single Ru adatom at an A step (with a square microfacet), with Sb in every third site of its edge, of Ru(0001) / r2SCAN+rVV10 (remark: this method missed its lab check on barriers; the adatom is metastable, as it's lower once it enters or rearranges the surface; the program warned about an electronic state; functionals disagree on its spin; the slab's magnetism may be an artefact; the added element's arrangement is assumed) / descent saddle-point energy for the exchange mechanism, relative to the upper-edge adsorption site: 0.436 eV / ES barrier for descent by exchange, E$_{saddle}$(step) − E$_{saddle}$(terrace): 0.177 eV
single Au adatom at an A step (with a square microfacet) of Zn(0001) / GGA-PBEsol (remark: the same calculation in r2SCAN+rVV10 missed its lab check on barriers; probably depends on the cell's size) / descent saddle-point energy for the exchange mechanism, relative to the upper-edge adsorption site: 0.017 eV / ES barrier for descent by exchange, E$_{saddle}$(step) − E$_{saddle}$(terrace): -0.173 eV